1. yttrium borate (P6₃22, hexagonal): DFT-r2SCAN magnetic moment per atom 0.00 μ_B/atom
2. Pd₂YSi (Pnma, orthorhombic): DFT-PBE magnetic moment per atom 0.00 μ_B/atom
3. Ce2FeGa6 (Fm-3m): DFT-r2SCAN magnetic moment per atom 0.06 μ_B/atom
4. germanium arsenide (Cm, monoclinic): r²SCAN+D4 magnetic moment per atom 0.00 μ_B/atom
5. Cu₄AsO₈ (R3m, rhombohedral): DFT-r2SCAN magnetic moment per atom 0.00 μ_B/atom
6. LuGdO₃ (R-3, rhombohedral): DFT-PBE magnetic moment per atom 0.00 μ_B/atom
7. WCoP (P-62m): DFT-r2SCAN magnetic moment per atom 0.22 μ_B/atom
8. Y(ClO4)Cl2 (I-4m2): r²SCANh magnetic moment per atom 0.00 μ_B/atom
9. calcium hexafluorotitanate (Fm-3m, cubic): r²SCAN0 magnetic moment per atom 0.00 μ_B/atom
10. InAlF4 (P-421m): r²SCAN+rVV10 magnetic moment per atom 0.00 μ_B/atom
11. MnCs₃O₃ (P-1, triclinic): DFT-r2SCAN magnetic moment per atom 0.00 μ_B/atom
12. Pt₂MgGd (Fm-3m, cubic): DFT-r2SCAN magnetic moment per atom 1.80 μ_B/atom
13. potassium carbonate (Fmm2, orthorhombic): DFT-r2SCAN magnetic moment per atom 0.00 μ_B/atom
14. Mn2Fe3Co (P4mm): DFT-r2SCAN magnetic moment per atom 0.00 μ_B/atom
15. lithium azide (C2/m, monoclinic): DFT-r2SCAN magnetic moment per atom 0.00 μ_B/atom
16. BiCs (P3₁21, trigonal): DFT-PBE magnetic moment per atom 0.00 μ_B/atom
17. AlFeTh (I4₁md, tetragonal): DFT-r2SCAN magnetic moment per atom 0.00 μ_B/atom
18. GaY₃Ge (Pnma, orthorhombic): DFT-r2SCAN magnetic moment per atom 0.00 μ_B/atom
19. nickel tungstate (I4₁md, tetragonal): r²SCAN+U (remark: the magnetic order is undecided) magnetic moment per atom 0.33 μ_B/atom
20. Pt₃Th₃Sb₄ (R3m, rhombohedral): r²SCAN+rVV10 magnetic moment per atom 0.00 μ_B/atom
21. Cu₂CaSe₂ (P-3m1, trigonal): r²SCANh magnetic moment per atom 0.00 μ_B/atom
22. BiAgNa₂ (P6₃/mmc, hexagonal): DFT-r2SCAN magnetic moment per atom 0.00 μ_B/atom
23. NbAuBa₂O₆ (I4/m, tetragonal): DFT-HSE06 magnetic moment per atom 0.00 μ_B/atom
24. Ti2Cl (P-3m1): rev-vdW-DF2 magnetic moment per atom 0.00 μ_B/atom
25. VCl3 (R-3c): r²SCAN+rVV10 magnetic moment per atom 0.50 μ_B/atom
26. potassium hexafluoroyttrate (Fm-3m, cubic): DFT-HSE06 magnetic moment per atom 0.00 μ_B/atom
27. Nd2Zn17 (R-3m): DFT-r2SCAN (remark: 4f moments left out) magnetic moment per atom 0.00 μ_B/atom
28. CrLi₃H₂O₂ (Cmmm, orthorhombic): PBE0 magnetic moment per atom 0.00 μ_B/atom
29. strontium aluminum fluoride (P2₁, monoclinic): DFT-r2SCAN magnetic moment per atom 0.00 μ_B/atom
30. AgBaF₆ (P-1, triclinic): DFT-r2SCAN magnetic moment per atom 0.00 μ_B/atom
31. TlAgSe (P4/nmm): r²SCANh magnetic moment per atom 0.00 μ_B/atom
32. half-Heusler RhHfAs (F-43m, cubic): DFT-r2SCAN magnetic moment per atom 0.00 μ_B/atom